Simulation summary

At the r²SCAN level, GeOSe₂Sr in P2₁2₁2₁ shows an E_form of -1.64 eV/atom.

At the r²SCAN level, Ti₂W in P3̄m1 shows an E_form of 0.01 eV/atom.

At the r²SCAN level, B₁₀Ca₃O₃₀Sn₁₂ in P1̄ shows an E_form of -2.16 eV/atom.

According to r²SCAN+rVV10, NbSb in P63/mmc has an E_form of -0.22 eV/atom.

According to r²SCAN, Ge₂Na₂O₇Sn₂ in P321 has an E_form of -1.76 eV/atom.

At the r²SCAN level, WCoP2 in P63/mmc shows an E_form of -0.50 eV/atom.

At the r²SCAN level, Na2SrSnS4 in I-42m shows an E_form of -1.34 eV/atom.

According to r²SCAN, Ga8S9 in P-3m1 has an E_form of -0.77 eV/atom.

According to r²SCAN, scandium sesquiselenide in R3̄m has an E_form of -1.90 eV/atom.

According to HSE06, MgO₄Rb₄Zn in I222 has an E_form of -1.45 eV/atom.

At the r²SCAN level, CdP₂Sr₂ in Pmmn shows an E_form of -1.04 eV/atom.

According to r²SCAN, As₄Sn₃Y in Pm3̄m has an E_form of -0.42 eV/atom.